Calculated properties

r2SCAN+rVV10 gives EtI adsorbed on Mo(110), with half a layer of O in threefold hollows (2×1) (0.89 intact molecules per nm²) a shortest bond from adsorbate I to surface Mo of 2.95 Å, a largest change in I-C bond length on adsorption of 0.029 Å, a largest change in C-C bond length on adsorption of -0.005 Å and a largest change in C-H bond length on adsorption of 0.005 Å.